First-principles data

Within r2SCAN+rVV10, InGeTe3 in P-31m is found to have a conduction-band effective mass parallel to the ab plane of 0.43 m_0 and an electron m* (∥ c) of 0.33 m_0.
Sr2ScSbO6 in P21/c, No. 14 was studied in r2SCAN meta-GGA, where its effective electron mass at 2° to the ab-plane normal equals 0.62 m_0, its electron effective mass along b equals 0.68 m_0 and its electron effective mass at 2° from the a axis equals 0.69 m_0.
Within r2SCAN+rVV10, Sr5Al2Sb6 in Pnma, No. 62 is found to have an electron effective mass along b of 0.96 m_0, an electron m* (∥ c) of 1.2 m_0 and an electron effective mass along a of 3.3 m_0.
KC4O2F2 in P2/c, No. 13 was studied in r2SCAN meta-GGA, where its me* (2° from [001]) equals 0.96 m_0 and its CB effective mass me* at 2° from the a* direction equals 1.2 m_0.
SmBi2O4Br in P4/mmm, No. 123 was studied in r2SCAN meta-GGA, where its conduction-band effective mass parallel to the ab plane equals 0.22 m_0 and its electron m* (∥ c) equals 0.52 m_0.
Within r2SCAN+rVV10, Ba2InAsS5 in Cmc21, No. 36 is found to have an electron effective mass along a of 0.31 m_0, an electron effective mass along b of 5.0 m_0 and an electron m* (∥ c) of 5.0 m_0.
BaLaAuTe2S in Cmcm was studied in r2SCAN+rVV10, where its electron effective mass along a equals 0.33 m_0, its electron m* (∥ c) equals 0.67 m_0 and its electron effective mass along b equals 0.69 m_0.
Within r2SCAN+rVV10, C24H40N2O4 in P-1 is found to have a CB effective mass me* at 10° from the a* direction of 10 m_0 and a me* (9° from [001]) of 20 m_0.
Tl(NH3)2F in C2/c, No. 15 was studied in r2SCAN+rVV10, where its electron effective mass along b equals 0.58 m_0, its effective electron mass at 18° to the [10−1] direction equals 0.87 m_0 and its effective electron mass at 10° to the [101] direction equals 2.8 m_0.
Within r2SCAN+U, VSiO3 in C2/c, No. 15 is found to have an effective electron mass at 17° to the [10−1] direction of 0.43 m_0, an electron effective mass along b of 0.46 m_0 and an effective electron mass at 19° to the [101] direction of 0.53 m_0.
Within r2SCAN meta-GGA, LiSmO2 in P21/c, No. 14 is found to have an electron effective mass at 2° from the a axis of 0.80 m_0, an effective electron mass at 2° to the ab-plane normal of 1.5 m_0 and an electron effective mass along b of 6.7 m_0.
Within r2SCAN+rVV10, CsIBr6 in C2/m is found to have an effective electron mass at 23° to the ab-plane normal of 0.21 m_0, an electron effective mass along b of 0.30 m_0 and an effective electron mass at 7° to the [10−1] direction of 47 m_0.
Within r2SCAN+rVV10, CsTlY2Se4 in P-6m2, No. 187 is found to have a conduction-band effective mass parallel to the ab plane of 0.50 m_0 and an electron m* (∥ c) of 24 m_0.
Within r2SCAN+rVV10, Li2In2TeS3 in C2, No. 5 is found to have an electron effective mass at 20° from the a axis of 0.30 m_0, an electron effective mass along b of 0.31 m_0 and an effective electron mass at 20° to the ab-plane normal of 0.34 m_0.
RbAgCuBr6 in Cm, No. 8 was studied in r2SCAN+rVV10, where its electron effective mass at 2° from the a axis equals 0.44 m_0, its effective electron mass at 2° to the ab-plane normal equals 4.8 m_0 and its electron effective mass along b equals 29 m_0.
Within r2SCAN+rVV10, Na2LiScBr6 in R3 is found to have a conduction-band effective mass parallel to the ab plane of 9.0 m_0 and an electron m* (∥ c) of 15 m_0.
C24H24MnN6O8S2 in P-1 was studied in r2SCAN+rVV10, where its effective electron mass at 12° to the [101] direction equals 4.0 m_0, its effective electron mass at 30° to the [1−10] direction equals 12 m_0 and its effective electron mass at 6° to the [110] direction equals 15 m_0.
Ba2BiMnS5 in Cmc21, No. 36 was studied in r2SCAN+rVV10, where its electron m* (∥ c) equals 1.2 m_0, its electron effective mass along a equals 1.2 m_0 and its electron effective mass along b equals 6.4 m_0.
Within r2SCAN meta-GGA, Ba5Ta4O15 in P-3m1 is found to have a conduction-band effective mass parallel to the ab plane of 0.93 m_0 and an electron m* (∥ c) of 25 m_0.
RbAg2PSe4 in I222, No. 23 was studied in r2SCAN+rVV10, where its electron m* (∥ c) equals 0.56 m_0, its electron effective mass along b equals 0.71 m_0 and its electron effective mass along a equals 0.84 m_0.
Within r2SCAN meta-GGA, NaCdAsO4 in Pnma, No. 62 is found to have an electron effective mass along a of 0.36 m_0, an electron effective mass along b of 0.37 m_0 and an electron m* (∥ c) of 0.39 m_0.
LiBeSb in P63mc, No. 186 was studied in r2SCAN meta-GGA, where its conduction-band effective mass parallel to the ab plane equals 0.26 m_0 and its electron m* (∥ c) equals 1.4 m_0.
Within r2SCAN+rVV10, HgNp(SO4)2 in P-3m1, No. 164 is found to have a conduction-band effective mass parallel to the ab plane of 4.3 m_0.
Ba2LaAg5O6 in C2/m, No. 12 was studied in r2SCAN meta-GGA, where its CB effective mass me* at 6° from the a* direction equals 0.55 m_0, its electron effective mass along b equals 0.84 m_0 and its me* (6° from [001]) equals 2.6 m_0.